Calculated properties

Within r2SCAN, cleavage fracture along a (10-10) sheet of H_i defects in GaN (gallium nitride) (space group P6_3mc, No. 186) (B4 structure, planar density of hydrogen atoms 12.09/nm², equivalent to 2 in each primitive cell of the plane, zero net cell charge, atomic layers 1.84 Å apart at the cleavage plane, each half ending in Ga and N) (remark: not checked against measurements; the guests shear the closed cell, which makes the changes in the works too low; the guests' form in the crystal is probably only metastable) is found to have a σ_max of the rigid traction–separation curve of 10.9 GPa and a relative change in cohesive strength (peak traction) vs. the pure crystal of -70.8 %.